Calculated properties

We ran r²SCAN on Nb12Sn2GeSb [Fm-3] and found that its density is 8.81 g/cm³, its cohesive energy is 5.92 eV/atom and its states at Fermi level is 1.054 per eV per atom.
We ran r²SCAN on Cu3SeS2 [P-3m1] and found that its density is 5.22 g/cm³, its energy above competing phases is 10 meV/atom, its cohesive energy is 3.61 eV/atom and its states at Fermi level is 0.30 per eV per atom.
When V2Fe4GeSi [Pmmm] is calculated with r²SCAN, the density is 7.25 g/cm³, the energy above competing phases is 39 meV/atom, the cohesive energy is 4.82 eV/atom and the states at Fermi level is 0.62 per eV per atom.
When MgGa2O4 (magnesium gallium oxide) [P2_13] is calculated with r²SCAN, the density is 5.28 g/cm³, the energy above competing phases is 28 meV/atom and the cohesive energy is 5.04 eV/atom. Measurements on MgGa2O4 (spinel, Fd-3m) find a density of 5.317 g/cm³ (single crystal, X-ray density).